DFT results

Formula	Space group	System	Functional	Lowest optical phonon frequency at Γ (imaginary shown as negative) [1/cm]
WCoPt	Imm2	+2% [010] uniaxial strain, lateral dimensions fixed	PET-OMat-S (machine-learned potential)	105.5